Simulation summary

La3Co2Al3 in C2/m / DFT (r2SCAN) / La 5d projected DOS at the Fermi level (states/eV per La atom): 0.44 / La 4f projected DOS at the Fermi level (states/eV per La atom): 0.062 / Co 3d projected DOS at the Fermi level (states/eV per Co atom): 0.51 / Al 3p projected DOS at the Fermi level (states/eV per Al atom): 0.32
La2Rh3Ge5 in Ibam / DFT (r2SCAN) / La 5d projected DOS at the Fermi level (states/eV per La atom): 0.48 / La 4f projected DOS at the Fermi level (states/eV per La atom): 0.077 / Rh 4d projected DOS at the Fermi level (states/eV per Rh atom): 0.51 / Ge 4s projected DOS at the Fermi level (states/eV per Ge atom): 0.035 / Ge 4p projected DOS at the Fermi level (states/eV per Ge atom): 0.29
SnIn2S5 in P1 / r2SCAN+rVV10 shifted to the HSE06 gap / computed absorption onset relative to the band gap: 0.09 eV / absorption threshold for vertical transitions at α = 10 μm⁻¹: 3.30 eV / α_direct at λ = 589 nm: 0.00 per μm / ideal solar conversion efficiency of a 0.5 micron thick PV cell without phonon-assisted absorption: 11.9 %
Au4CuMn in P4/mmm / DFT (r2SCAN) / DOS(E_F) (with SOC): 0.30 per eV per atom
SnMg4Si in P4/mmm / DFT (r2SCAN) / in-plane electron effective mass m*_ab: 0.34 m₀ / electron effective mass along [001]: 0.23 m₀; vs experiment: Mg2Si0.5Sn0.5 (alloy, Fm-3m): electron mass = 0.9 m_e (1.9e+20 carriers per cm³, density-of-states, from Sommerfeld coefficient, Sb-doped (y = 0.01), low-temperature heat capacity), electron mass = 0.9 m_e (polycrystal, 1.9e+20 carriers per cm³, density-of-states, n-type, Sb-doped, two conduction bands, low-temperature heat capacity)
AuCr4Se8 in F-43m / r2SCAN+SOC / spin-only magnetisation: 0.42 T
Cu6Eu2P5 in I4/mmm / DFT (r2SCAN) / average atomic basin volume of europium from Bader analysis: 17.5 Å³ / average atomic basin volume of copper from Bader analysis: 12.3 Å³ / average atomic basin volume of phosphorus from Bader analysis: 18.1 Å³
HfYLa2N4 in P2/m / DFT (r2SCAN) / real part of the dielectric function at 633 nm: 5.2 / imaginary part of the dielectric constant at a wavelength of 633 nm: 1.9
AlBaGe in P-6m2 / DFT (r2SCAN) / average atomic basin volume of barium from Bader analysis: 29.6 Å³ / average atomic basin volume of aluminum from Bader analysis: 17.0 Å³ / average atomic basin volume of germanium from Bader analysis: 38.7 Å³
CeSrBr6 in C2/m / r2SCAN+SOC / spin splitting of the valence band: 0.00 meV / valence-band linear Rashba/Dresselhaus spin-splitting coefficient: 0.00 eV Å / spin-orbit-induced spin splitting in the conduction band: 0.00 meV / conduction-band spin-splitting coefficient α: 0.00 eV Å
NdFe2Ge2 in I4/mmm / DFT (r2SCAN) (remark: metallic, and in good metals electrons carry most of the heat) / bulk modulus divided by modulus of rigidity: 1.95 / P-wave velocity V_P: 4.87 km/s / transverse wave speed c_T: 2.69 km/s / average sound velocity: 2.99 km/s / θ_D: 343 K / minimum lattice thermal conductivity: 0.84 W/(m·K)
CuLaSb in P-6m2 / DFT (r2SCAN) / interband part of Im ε(ω) at a photon energy of 0.5 eV: 0.00 / interband part of Im ε(ω) at a photon energy of 0.75 eV: 0.02 / interband part of Im ε(ω) at a photon energy of 1 eV: 0.50 / interband part of Im ε(ω) at a photon energy of 1.25 eV: 8.8 / interband part of Im ε(ω) at a photon energy of 1.5 eV: 18 / interband part of Im ε(ω) at a photon energy of 2 eV: 13